First-principles data

pristine TiN(100), reaction AlMe2(OiPr) → C5H12AlO* + H* (by C-H scission, with the H going to the surface's N; AlMe2(OiPr) = isopropoxodimethylaluminium), slab cell with a surface area of 1.16 nm² / r2SCAN+rVV10 / Bader charge of the reacting Ti atom at the transition state: 1.87 e / Bader charge of the reacting N atom at the transition state: -1.72 e / Bader charge of the reacting C atom at the transition state: -0.37 e / Bader charge of the reacting H atom at the transition state: 0.36 e